Within RPBE on rescaled r2SCAN geometries, a single Cl atom inserted into amorphous Ti₄₂Si₈N₅₀ (in one cell, at the highest saddle of the easiest endless path, with nearby atoms Si 2.16, Ti 2.23, Si 2.37, Ti 2.43, Ti 2.54 Å away, without zero-point energy) (remark: not checked against measurements; for H in metallic glasses such barriers are mostly above the measured ones; a learned potential made the glass) is found to have an activation energy Q_p for permeation from gaseous Cl₂ on a per-atom basis of 2.12 eV. Within DFT (r2SCAN), a single N atom inserted into amorphous WSi₂ (in one cell, at the highest saddle of the easiest endless path, with nearby atoms Si 1.79, Si 1.83, W 2.13, W 2.16 Å away, without zero-point energy) (remark: not checked against measurements; for H in metallic glasses such barriers are mostly above the measured ones; a learned potential made the glass) is found to have an activation energy Q_p for permeation from gaseous N₂ on a per-atom basis of 1.22 eV and a diffusion energy barrier of 2.32 eV. a single F atom inserted into amorphous Ti₃₇Al₂₇C₃₆ (in one cell, at the highest saddle of the easiest endless path, with nearby atoms Al 1.73, Ti 2.01, Al 2.54 Å away, without zero-point energy) was studied in RPBE on rescaled r2SCAN geometries (remark: not checked against measurements; a cell of the glass isn't fully settled; for H in metallic glasses such barriers are mostly above the measured ones; a learned potential made the glass), where its activation energy Q_p for permeation from gaseous F₂ on a per-atom basis equals -2.03 eV and its diffusion energy barrier equals 1.49 eV. Within DFT (r2SCAN), a single F atom inserted into amorphous Ti₃₅Si₂₂N₄₃ (mean over cells, without zero-point energy) (remark: not checked against measurements; for H in metallic glasses such barriers are mostly above the measured ones; a learned potential made the glass) is found to have an activation energy Q_p for permeation from gaseous F₂ on a per-atom basis of -1.86 eV. an extra O atom in amorphous Ta50N32O18 (in one cell, at the highest saddle of the easiest endless path, with nearby atoms Ta 1.99, Ta 2.02, Ta 2.08 Å away, without zero-point energy) was studied in PBEsol on rescaled r2SCAN geometries (remark: not checked against measurements; exchange with the host's own atoms wasn't searched, and may be easier; for H in metallic glasses such barriers are mostly above the measured ones; a learned potential made the glass), where its E_a per atom for permeation from triplet O₂(g) equals -1.39 eV and its diffusion energy barrier equals 2.93 eV. Within DFT (r2SCAN), a single B atom inserted into amorphous MoN (in one cell, at the highest saddle of the easiest endless path, with nearby atoms N 1.97, Mo 2.02, Mo 2.04, Mo 2.25, Mo 2.25, Mo 2.55 Å away, without zero-point energy) (remark: not checked against measurements; for H in metallic glasses such barriers are mostly above the measured ones; a learned potential made the glass) is found to have an activation energy of permeation (per atom, from α-rhombohedral B) of 2.33 eV and a diffusion energy barrier of 3.24 eV. a single Cl atom inserted into amorphous Ru₅₀Ta₅₀ (in one cell, at the highest saddle of the easiest endless path, with nearby atoms Ru 2.24, Ta 2.32, Ta 2.36, Ta 2.37, Ru 2.68, Ta 2.92 Å away, without zero-point energy) was studied in DFT (r2SCAN) (remark: not checked against measurements; an unconverged hop may be higher; for H in metallic glasses such barriers are mostly above the measured ones; a learned potential made the glass), where its activation energy Q_p for permeation from gaseous Cl₂ on a per-atom basis equals 2.90 eV. a single O atom inserted into amorphous W₂C (in one cell, at the highest saddle of the easiest endless path, with nearby atoms W 1.91, W 1.93, W 1.96 Å away, without zero-point energy) was studied in PBEsol on rescaled r2SCAN geometries (remark: not checked against measurements; for H in metallic glasses such barriers are mostly above the measured ones; a learned potential made the glass), where its E_a per atom for permeation from triplet O₂(g) equals 0.69 eV and its diffusion energy barrier equals 3.10 eV. a single H atom inserted into amorphous TaN (in one cell, at the highest saddle of the easiest endless path, with nearby atoms Ta 1.82, Ta 1.83, Ta 1.85 Å away, without zero-point energy) was studied in DFT (r2SCAN) (remark: not checked against measurements; for H in metallic glasses such barriers are mostly above the measured ones; a learned potential made the glass), where its activation energy Q_p for permeation from gaseous H₂ on a per-atom basis equals 0.67 eV and its diffusion energy barrier equals 0.93 eV. Within RPBE on rescaled r2SCAN geometries, an extra N atom in amorphous Ta4N5 (mean over cells, without zero-point energy) (remark: not checked against measurements; an unconverged hop may be higher; exchange with the host's own atoms wasn't searched, and may be easier; for H in metallic glasses such barriers are mostly above the measured ones; a learned potential made the glass) is found to have an activation energy Q_p for permeation from gaseous N₂ on a per-atom basis of 2.24 eV. an extra N atom in amorphous TaN (in one cell, at the highest saddle of the easiest endless path, with nearby atoms Ta 1.95, Ta 2.06, Ta 2.09 Å away, without zero-point energy) was studied in PBEsol on rescaled r2SCAN geometries (remark: not checked against measurements; exchange with the host's own atoms wasn't searched, and may be easier; for H in metallic glasses such barriers are mostly above the measured ones; a learned potential made the glass), where its activation energy Q_p for permeation from gaseous N₂ on a per-atom basis equals 1.74 eV and its diffusion energy barrier equals 3.60 eV. Within PBEsol on rescaled r2SCAN geometries, an extra Cl atom in amorphous Ti37Al27C36 (in one cell, at the highest saddle of the easiest endless path, with nearby atoms Al 2.13, Al 2.28, Ti 2.35 Å away, without zero-point energy) (remark: not checked against measurements; for H in metallic glasses such barriers are mostly above the measured ones; a learned potential made the glass) is found to have an activation energy Q_p for permeation from gaseous Cl₂ on a per-atom basis of 1.61 eV and a diffusion energy barrier of 2.82 eV.